crystal & case & method & remark & ground-state partial charge on Zr from Bader analysis [e] & final-state Bader charge of Zr, including the core-hole charge [e] \\
\hline
pristine monoclinic ZrO$_2$(-111) & surface Zr atom (bonded to 6 O, and to N of the adsorbate; 1.2 Å below the adsorbate-free surface's top heavy atom) beside reacted Ta(NtBu)(NEt2)3 (split into C12H29N3Ta (on O and Zr) and C4H10N (on Zr)), θ = 0.56 nm⁻² & r²SCAN on r²SCAN+rVV10 geometries & other products may be lower & 2.60 & 2.60 \\